Calculated properties

[r2SCAN+rVV10] CsRb2HfBr8 (cesium rubidium hafnium bromide) in P2/m: DOS-weighted average of E − EF over occupied Br 4p states = -2.53 eV